HSE06 gives AlSiCN (P3m1) (-2.4% axial strain in the [11-20] direction) a theoretical band gap of 4.23 eV.